Simulation summary

Compound  Case  Theory  Remark  Quadrupole coupling C_Q of ¹¹⁵In [MHz]  Field-gradient asymmetry η
amorphous indium-zinc oxide (2:1 In:Zn)  In atom (neighbours O at 2.06, 2.17, 2.17, 2.22 and 2.23 Å; H at 1.92 Å; nearest metal In at 2.97 Å; 1.92 Å from the defect) at interstitial H (charge -1; as H on metal; nearest metals In at 1.9 Å, In at 2.0 Å, In at 2.2 Å, In at 3.0 Å and Zn at 3.3 Å)  r2SCAN meta-GGA  such values missed their lab check, which had only other elements; a learned potential made the glass; usually not the lowest form at this charge; includes a lasting rearrangement of the glass  -182  0.32